At the DFT (LDA) level, Rb3FeO3 (C2/m) shows a largest on-site spin moment of 3.776 Bohr magnetons.

According to sX-LDA, tetragonal Sr2CuCrO3S (P4/nmm) has a largest on-site spin moment of 3.058 Bohr magnetons.